Simulation summary

HSE06 (partly with r2SCAN force constants) + T-matrix and Boltzmann transport run on cubic boron nitride, substitutional As impurity at the B site (As_B), 1 × 10²⁰ cm⁻³ defects in the +1 charge state, 1 unpaired electron each, excluding scattering by free carriers (remark: the same calculation in r2SCAN missed its lab check on dopants that give free carriers; the defect's scattering is probably a little low; leaves out scattering by the defect's spin or reorientation; from a small supercell, whose images affect the defect strongly) finished: lattice thermal conductivity κL at 300 K for a boundary mean free path of 20 nm = 55.1 W/m-K, lattice thermal conductivity κL at 300 K for a boundary mean free path of 100 nm = 126 W/m-K, lattice thermal conductivity κL at 300 K for a boundary mean free path of 1000 nm = 206 W/m-K
rev-vdW-DF2//r2SCAN+rVV10 run on a-Al2O3 slab with 7.2 surface OH per nm², reaction [C5H7O2]* + MoOCl4 → Cl* + [C5H7O2]MoOCl3* at a full inhibitor layer of acetylacetone (enol) (bound by Hacac + OH* → C5H7O2* + H2O; 3.6 per nm²), supercell area of 1.11 nm² (remark: not checked against measurements; a higher saddle may lie on the way; an unconfirmed saddle; one patch of a glass that a learned potential made; the adsorbed precursor is ionized, so this holds only at about one per cell; the slab has a lower form) finished: surface reaction barrier starting from the adsorbed state = 3.15 eV
HSE06 hybrid DFT run on GeSi3 in P-4m2, tetragonal, substitutional Ca impurity at the Si site (Ca_Si), ordered alloy, Wyckoff position 2g with 2 Si and 2 Ge neighbors at an average distance of 2.38 Å (remark: this charge state isn't settled) finished: d_min(Ca–Ge), q = -2 = 2.81 angstrom, off-center distance of the Ca dopant, charge state -2 = 0.99 angstrom
r2SCAN-D4//ωB97X-D3(BJ) run on gas-phase dissociation Ru(allyl)(CO) → Ru(CO) + allyl (remark: not checked against measurements) finished: bond dissociation energy at 0 K = 2.78 eV
ωB97M-V//ωB97X-D3(BJ) run on CH2FI⁺ → CH2F⁺ + I (gas phase) (remark: not checked against measurements) finished: reaction energy for dissociation at 0 K = 1.50 eV
r2SCAN meta-GGA run on titanium monosilicide (TiSi) in Pnma, orthorhombic, unsupported (001) film with a thickness of 0.5 nm, made, 8 atomic layers thick, each surface Si/Ti-terminated and cut 1.13 Å above the underlying Si/Ti layer, T = 300 K, current in the [100] direction (remark: not checked against measurements) finished: Sharvin conductance per unit width = 2.65 G₀/nm, conductance per unit cross-section in the ballistic limit = 0.411 ×10¹⁵ S/m², ballistic conductance per area normalized to the bulk value = 1.72, CRTA conductivity divided by the bulk value at identical τ = 1.47
RPBE//rev-vdW-DF2 run on CCCHCHCHCC adsorbed on the Ru (10-15) facet (remark: the same calculation in rev-vdW-DF2 missed its lab check) finished: formation energy with CH4(g) and H2(g) as reference states = 8.84 eV
r2SCAN+rVV10 run on a-HfO2 slab with 6.7 surface OH per nm², reaction O-H* + HfI4 → O-HfI3* + HI at a full inhibitor layer of acetylacetone (enol) (bound by Hacac + OH* → C5H7O2* + H2O; 3.3 per nm²), less one molecule per cell,, supercell area of 1.19 nm² (remark: not checked against measurements; one patch of a glass that a learned potential made) finished: final-state energy with products adsorbed, relative to reactants at infinite separation = -1.65 eV